- C8H6N4OS (space group P-1): r²SCAN+rVV10 oxygen electric field gradient (Vzz) 16.4 ×10²¹ V/m², asymmetry parameter of the electric field gradient at O 0.21, magnitude of the O quadrupole coupling constant 10.1 MHz, highest-frequency O NQR line 3.02 MHz, sulfur electric field gradient (Vzz) -18.1 ×10²¹ V/m², asymmetry parameter of the electric field gradient at S 0.23